First-principles data

When an O atom (bonded to 2 In and 1 Zn; 3.24 Å from the defect) at an O vacancy holding one H (charge -1; as H on metal; the missing O was bonded to 2 In and 1 Ga; nearest metals In at 1.9 Å, In at 2.5 Å, Ga at 3.1 Å, Ga at 3.7 Å and Ga at 3.8 Å) in InGaZnO₄ (amorphous) is calculated with HSE06 on r2SCAN geometries (remark: such values missed their lab check; a learned potential made the glass; it may ionize in a larger cell; metals trap two of the electrons, and in HSE06 such forms are almost never as stable as charge +1), the ¹⁷O quadrupole coupling constant (C_Q) is 5.01 MHz.